Mg2MnNb2O8 (space group C2/c) / Boltzmann equation in r2SCAN+U / relative contribution of phonon coherences to the lattice thermal conductivity at 300 K (BTE, r2SCAN+U) 12.69 % / mean phonon Γ/ω (r2SCAN+U, 300 K) 1.8 %
Zr3MoN6 (space group Cmc2_1) / r2SCAN meta-GGA / κL along the highest-κ direction at 300 K (r2SCAN, BTE) 7.84 W/mK
Nb2O5 (space group C2) / HSE06, with a core hole and no reference / site-averaged oxygen 1s XPS binding energy by the HSE06 core-hole method 526.90 eV
zinc-blende GaN (space group F-43m) / DD-r2SCANH with spin-orbit coupling / calculated Eg 3.5 eV [experiment: band gap = 3.28 eV (zincblende, 0 K)]
Y3AlO6 (space group Cmc2_1), (221)-oriented surface / r2SCAN meta-GGA (remark: may be polar) / surface energy σ 1.3 J/m^2
BaCa2O3 (space group P-3m1) / r2SCAN meta-GGA / calculated density 4.58 g/cm3 / E_compound − E_competing phases 88 meV/atom / cohesive energy per atom 5.43 eV per atom
Tl2Ag2HfTe4 (space group C222) / HSE06 hybrid DFT / net spin moment 0.0 μB per atom
LuGaO3 (space group P63cm) / HSE06 hybrid DFT / calculated Eg 4.6 eV
Ti3Ga3C (space group Fd-3m) / phonons alone in r2SCAN, at 300 K / electronic mean free path ℓ at T = 300 K from r²SCAN, with any spin–orbit coupling correction included 2.4 nm / intrinsic (phonon-limited) resistivity ρe-ph at T = 300 K (r²SCAN plus SOC correction, if any) 120.62 μΩ·cm
SrCuScTe3 (space group Pnma) / r2SCAN meta-GGA / net spin moment 0.0 μB per atom
AuTa3O8 (space group Ibam) / r2SCAN meta-GGA / κL along the highest-κ direction at 300 K (r2SCAN, BTE) 2.68 W/mK
Zn2Sn2SbAs3 (space group C2) / HSE06 hybrid DFT / calculated Eg 0.5 eV
Ti3Zn2Ga (space group Cmmm), (001) surface / DFT (PBEsol) / surface energy σ 2.2 J/m^2
KVO2(SO4) (space group P2_1/c) / r2SCAN+U / atomic volume 16 Å^3/atom
MgZn2Te3 (space group Cc) / Boltzmann equation in r2SCAN / κL,max/κL,min at 300 K (r2SCAN, BTE) 1.10 / smallest principal value of the lattice thermal conductivity tensor at 300 K from the Boltzmann transport equation with r²SCAN 11.49 W/mK / average frequency-normalised phonon broadening at 300 K at the r2SCAN level 1.0 % / average lattice thermal conductivity at 300 K from the Boltzmann transport equation with r2SCAN 11.92 W/mK
SrPt6As2 (space group Pa-3) / DFT (PBEsol) / compression modulus 171 GPa
Cs2KMoF6 (space group Fm-3m) / r2SCAN+U / compression modulus 38 GPa
Sc4TaN5 (space group C2/m) / linear response in r2SCAN / electron-phonon mass enhancement parameter λ at the r2SCAN level 0.50
SrAg2In5 (space group Immm) / Meep, on r2SCAN / wire-grid PER at 365 nm 25.4 dB / wire grid polarizer transmission (365 nm) 72 %
pseudobrookite Sc2TiO5, temperature: 900, bands: hse06, carriers: holes, doping: 19 / strained cells' stresses (r2SCAN+U) / longitudinal modulus used as AMSET input 269 GPa
NdSb (space group P4/mmm), non-spin-polarized / r2SCAN meta-GGA / calculated density 7.61 g/cm3 / total DOS at the Fermi energy 0.28 per eV per atom
YCuIn2 (space group Cmcm) / r2SCAN+rVV10 / heat of formation -0.5 eV per atom
Ca3GaAs3 (space group Pnma) / r2SCANh / atomic volume 25 Å^3/atom
Na3Sn4S8 (space group P2/m) / r2SCAN+rVV10 / modulus of rigidity 22 GPa / Young's modulus E 56 GPa